Computed values

compound	space group	system	functional	remark	ΔE_f [eV]
antiperovskite Ti3TlN	-	Va_Tl (q = 0), 35-atom cell, from the pure elements	SevenNet-l3i5 (machine-learned potential)	-	1.40
TaWS4	P-3m1	S_W (q = 0), 36-atom cell, from the pure elements	PBE+D3(BJ)	-	5.84
Ni2NH	P-4m2	O_i (q = 0), 32-atom cell, from the pure elements	PBEsol	-	3.10
ScGaAl2O6	R3	Al_Ga (q = 0), 40-atom cell, from the pure elements	SevenNet-0 (machine-learned potential)	-	-2.78
Cd4SSe2Te	Pm	Va_Cd (q = 0) (site 3 of 4), 32-atom cell, from the pure elements	MACE-MPA-0+D3(BJ) (machine-learned potential)	-	1.86
PtS	P42/mmc	S_Pt (q = 0), under -0.75% of biaxial strain in the (001) plane, 32-atom cell, S-rich	PBEsol	-	0.41
CaCdF4	R-3m	Cd_i (q = 0), 24-atom cell, from the pure elements	LDA	doubtful: it includes the strain energy of another functional's geometry	2.50
Ga3AsSb2	Imm2	Va_As (q = 0), 30-atom cell, from the pure elements	PBE	-	2.79
B2Al3P4As	R3m	B_Al (q = 0) (site 3 of 3), 40-atom cell, from the pure elements	r²SCAN+D3(BJ)	-	0.80
wurtzite AlN	P63mc	neutral Al vacancy, 36-atom cell, N-rich	PBE+D3(BJ)	doubtful: it includes the strain energy of another functional's geometry	6.71
Sn2Si4C3Ge3	P3m1	neutral Si vacancy (site 2 of 4), 36-atom cell, from the pure elements	SCAN	doubtful: it includes the strain energy of another functional's geometry	2.00
K2Be2AsP	P-6m2	Va_Be (q = 0) (next to 3 P), 24-atom cell, from the pure elements	PBEsol	-	2.10
ordered Mg0.2Zn0.8O	R3m	Va_O (q = 0) (site 1 of 5), 30-atom cell, from the pure elements	LDA	doubtful: it includes the strain energy of another functional's geometry	6.29
1T-PtSe2	P-3m1	F_i (q = 0), 27-atom cell, Se-rich	PET-MAD-S 1.6 (machine-learned potential)	doubtful: it includes the strain energy of another functional's geometry	0.04
rock-salt TiN	-	O_i (q = 0), 32-atom cell, Ti-rich	PBE+rVV10L	doubtful: it includes the strain energy of another functional's geometry	2.95
WSiC2	P63mc	neutral C vacancy (3-fold site), 32-atom cell, from the pure elements	PBE	-	1.77